DFT results

Ga₆PAs₂Sb₃ in Cm, neutral phosphorus antisite on the gallium site (next to 2 As and 2 Sb), 36-atom host supercell, chemical potentials taken from the elemental phases / r²SCAN+SOC (remark: doubtful: it includes the strain energy of another functional's geometry) / formation energy: 2.2 eV